Simulation summary

orthorhombic Ba2CaHf2ZrO9 (Amm2); DFT-PBE; average volume per atom 15 Å³/atom